When TiTaNbAl (No. 216) is calculated with HSE03, the density of states within about 0.2 eV of the Fermi level is 0.692 states/eV per atom and the mean Fermi velocity is 4.039 10⁵ m/s.